First-principles data

| Formula | Space group | Case | Functional | Remark | Result |
|---|---|---|---|---|---|
| amorphous InGaZnO4 (cooled at 3 K/ps) | - | O atom (bonded to 1 In, 2 Ga and 1 Zn; 2.91 Å from the defect) at interstitial H (charge -1; as H on metal; nearest metals Zn at 1.8 Å, Zn at 2.0 Å, Ga at 2.0 Å, Ga at 2.8 Å and Zn at 3.1 Å) | LAK on r2SCAN geometries | such values missed their lab check; a learned potential made the glass; usually not the lowest form at this charge | quadrupole coupling C_Q of ¹⁷O 3.38 MHz |
| gaseous LuCl3 | - | name: lutetium trichloride | ωB97X-D3(BJ) | - | Lu-Cl distance (center to ligand) 2.385 Å; Cl-Lu-Cl angle 120 degrees |
| the aqueous cleavage of the Si-N bond of Si(NH2)2(OH)-NHSiH3 (a cluster model of silicon nitride) by water (helped by H2SO4) | - | 3 further explicit waters, etchant at 1 mol/L, its parts already together, an alternative to the lowest path found, associative path | ωB97M-V/SMD//B3LYP-D4 | this method missed its lab check; ωB97M-V's Si-N barriers are far below those from measured etch rates | Gibbs energy barrier at 25 °C (largest rise from the reactants or any minimum reached first) 45.4 kJ/mol |
| a-Al2O3 on SnO(001) | - | mean line of the regular O atoms inside the amorphous Al2O3 in a stack | HSE06 ΔSCF on HSE06+D3(BJ) geometries | one small model of the interface; includes this model's interface dipole | core-level O 1s binding-energy shift (relative to the mean line inside the SnO) 1.42 eV |
| suspended 8-cation-layer-thick TiO2 membrane cut parallel to the (100) plane of anatase (I41/amd) | - | 2×1 cell, with 2 × (O replaced by 2 F) on each face per 72 Å² cell | r2SCAN+rVV10 | not checked against measurements | change from the bulk in the spacing between cation layers 1 and 2 (counted from the surface, mean of both faces) -2.3 %; change from the bulk in the spacing between cation layers 2 and 3 (counted from the surface, mean of both faces) 3.3 %; change from the bulk in the spacing between cation layers 3 and 4 (counted from the surface, mean of both faces) -1.6 %; change from the bulk in the spacing between cation layers 4 and 5 (counted from the surface, mean of both faces) 1.9 % |
| (Ca, Ge) co-doped layered hexagonal AlN with 8.33% Ca and 8.33% Ge on the cation sites, layers held flat | - | stress-free, one quasi-random Al40Ca4Ge4N48 cell | HSE06 on r2SCAN+rVV10 geometries | this method missed its lab check | theoretical band gap (counting any defect levels) 3.53 eV |
| surface reaction between Al(CH3)3I* and MoO2I* giving Al(CH3)2I* and MoO2(CH3)I* on molybdenum (321) | - | - | r2SCAN+rVV10//rev-vdW-DF2 | this method puts whole depositions too far uphill | reaction energy (each species adsorbed separately) -1.42 eV |
| beta-Ga2O3 | C2/m | Zn on Ga's site, charge 0, spin 1/2, on the Ga site with 4 O at a mean 1.84 Å, about Cs symmetry, nucleus: Ga with 6 O at 1.88 to 2.10 Å, 4.35 Å from the atom with the most spin, mean of 2 alike | r2SCAN on HSE06 geometries | - | net spin on the atom (in its Voronoi cell) 0.000 electrons |
| α-cristobalite SiO2 (101) with silanol number αOH = 4.9 nm⁻² (single silanols) | - | C atom (in C8H18MoN2; bonded to N and 3 C; one of 2 alike) of the adsorbed product of the step O-Mo(NtBu)2(NMe2)* + H → O-Mo(NtBu)2* + HNMe2 (earlier: Mo(NtBu)2(NMe2)2 binds at O-H and loses NMe2 as HNMe2), coverage 0.61 per nm² | r2SCAN on r2SCAN+rVV10 geometries | the product may have lower forms | Bader charge of C (ground state) 0.46 e; Bader charge of C (with the core hole, counting its charge) -0.69 e; adsorbate's gain of Bader electrons with the core hole (which overstates the charge transfer) 0.12; range of the initial-state C 1s shifts over the like atoms (highest less lowest) 0.16 eV |
| WSi2 | I4/mmm, no. 139 | gallium on the tungsten sublattice at the (110) stacking fault, with a shift of 1/4[1-11] | RPBE on r2SCAN geometries | not checked against measurements | segregation energy (on the site nearest the fault plane, negative if bound) -0.048 eV; segregation energy (on the lowest site near the fault, negative if bound) -0.298 eV |
| bare Ru(0001) | - | reaction SiMe3(NHSiMe3) → Si2C5H16N* + CH3* (SiMe3(NHSiMe3) = hexamethyldisilazane), 1.01 nm² cell | optB88-vdW//r2SCAN+rVV10 | not checked against measurements | reaction energy (from the separated reactants to the adsorbed products, with the surface annealed) -2.07 eV |
| CH3C(O)CHC(CH2)O on the (111) surface of nickel | - | - | r2SCAN+rVV10//rev-vdW-DF2 | the same calculation in rev-vdW-DF2 missed its lab check | formation energy (against CH4(g), H2O(g) and H2(g)) 4.86 eV |
| amorphous Ga-Zn oxide (Ga:Zn = 2:1) | - | O vacancy (charge +1; the missing O was bonded to 2 Ga and 1 Zn; nearest metals Ga at 1.6 Å, Zn at 2.0 Å, Ga at 2.5 Å, Zn at 2.9 Å and Ga at 3.1 Å) | HSE06 on r2SCAN geometries | not checked against measurements; a learned potential made the glass; this form is never the stable one in HSE06 | standard deviation of the whole ESR pattern from In, Ga and H hyperfine splittings 101.1 mT; standard deviation of the whole ESR pattern from In, Ga and H hyperfine splittings (without the nucleus that adds most) 3.6 mT; participation ratio of the spin (as a share of a cell of about 170 atoms) 0.028 |
| N2_i molecule in a-In-Ga-Zn-O at an In:Ga:Zn atomic ratio of 3:1:1 | - | at a site beside a void where it rests at charge 0 as an N2 molecule, with N bonded to no metal, and N bonded to no metal, Fermi level at the conduction band minimum, against N2 gas | r²SCAN | a learned potential made the glass; not checked against measurements; without dispersion; one site in one model | formation energy (charge 0) 1.15 eV |
| ZrO2:Ge (Pca2₁, Ge on 6.25% of cation sites) | - | (111) film at 0% biaxial strain, one quasi-random Zr30Ge2O64 cell | r2SCAN+rVV10 | - | mean Bader charge of Ge 2.52 e; mean Bader charge of Zr 2.69 e; mean Bader charge of O -1.34 e |
| clean Ir(111) | - | C atom (bonded to 2 H and 2 C) of intact adsorbed EtCOOH, coverage 0.98 per nm² | r2SCAN on r2SCAN+rVV10 geometries | - | Bader charge of C (ground state) 0.03 e |